Calculated properties

| Crystal | Space group | System | Theory | Result |
|---|---|---|---|---|
| Ge9C | Cm | - | PET-OMAD-S (machine-learned potential) | shear modulus (Hill average) 44.81 GPa; Young's modulus (Hill average) 112.4 GPa; Poisson's ratio (Hill average) 0.254; Vickers hardness (empirical estimate) 6.766 GPa; longitudinal speed of sound in a polycrystal 4.977 km/s; transverse speed of sound in a polycrystal 2.858 km/s |
| B1 Sc6 Se5 | C2/m | - | SCAN+rVV10 | density of states within about 0.4 eV of the Fermi level 0.430 states/eV per atom |
| La2Rh4NiAs3 | C222 | - | AM05 | density of states within about 0.4 eV of the Fermi level 0.830 states/eV per atom; spin polarisation near the Fermi level -5.38 %; largest spin moment on one atom 0.229 μB |
| SrV2O5 | P21/m | neutral O vacancy (next to 1 V), 32-atom cell | r²SCAN | calculated widest gap near the Fermi level 0.691 eV; calculated gap between filled and empty levels 0.691 eV |